| Crystal | Symmetry | Method | Result |
|---|---|---|---|
| Mg2Ni4SnSb | P4/mmm | r²SCAN | decomposition energy ΔE$_d$ (compound minus competing phases) 71 meV/atom; total DOS at the Fermi energy 0.44 per eV per atom |
| Ga$_3$Al$_6$Sb$_5$As$_4$ | Imm2, orthorhombic | r²SCAN+rVV10 | decomposition energy ΔE$_d$ (compound minus competing phases) 29 meV/atom |